Within r2SCAN, an O atom (bonded to 3 Ga; 3.96 Å from the defect) at interstitial H (charge -1; as a hydroxyl; nearest metals Ga at 2.5 Å, Ga at 2.5 Å, Ga at 2.7 Å, Ga at 3.0 Å and Ga at 3.1 Å) in amorphous In-Ga-O with In:Ga = 1:5 (remark: such values missed their lab check; a learned potential made the glass; metals trap two of the electrons, and in HSE06 such forms are almost never as stable as charge +1; includes a lasting rearrangement of the glass) is found to have a quadrupole coupling C_Q of ¹⁷O of 6.56 MHz and a field-gradient asymmetry η of 0.18.